Calculated properties

With r2SCAN-D4/SMD//B3LYP-D4, we obtain for the aqueous etch step in which HF2⁻ breaks the Si-O bond of the Si(C2H5)(CH3)2-OSiH3 cluster (a model for a silylated oxide or low-k layer) (plus 3 explicit H2O, etchant conc. 1 M, proceeding directly with no adduct on a path other than the lowest found) (remark: this method missed its lab check) a Gibbs energy barrier at 25 °C (largest rise from the reactants or any minimum reached first) of 90.7 kJ/mol.

With r2SCAN meta-GGA, we obtain for (111) cleavage with H occupying interstitial sites on the fracture plane in C (space group Fd-3m) (9.12 H atoms/nm² (1 per 2 primitive in-plane cells), charge-neutral supercell, cleavage plane between atomic layers 1.54 Å apart, H in the crystal prior to cleavage) (remark: the guests' form in the crystal is probably only metastable; on a k-mesh that may miss the band edges) a computed band gap (with any defect levels) of 0.38 eV.

Calculations on the Hf–Hf complex (Hf_Al–Hf_Al) in wurtzite AlN (space group P63mc) (charge -1, spin 1/2, about Cs symmetry, nucleus: Al with 4 N at 1.86 to 1.90 Å, 3.3 Å from the atom with the most spin, mean of 2 alike) with PBEsol on HSE06 geometries (remark: the isotropic part lacks core polarization) yield an isotropic ²⁷Al hyperfine coupling a of 17.4 MHz and an axial ²⁷Al hyperfine coupling b (A∥ = a + 2b) of 1.32 MHz.

Calculations on an O atom (bonded to 3 Al at 1.83 to 2.03 Å; 1.4 Å from the defect's centre; 2.4 Å into the amorphous Al2O3 from the interface at the N face (000-1) of Al0.25Ga0.75N) at an O vacancy (charge +2; 1.7 Å into the amorphous Al2O3 from the interface at the N face (000-1) of Al0.25Ga0.75N) in a stack of Al2O3/Al0.25Ga0.75N(0001) interface with r2SCAN ΔSCF on HSE06 geometries (remark: atoms' shifts narrowly missed their lab check; one small model of the interface; the glass has partly ordered; includes a wider rearrangement of the stack) yield a core-level O 1s binding-energy shift (relative to the same atom without the defect) of 1.45 eV.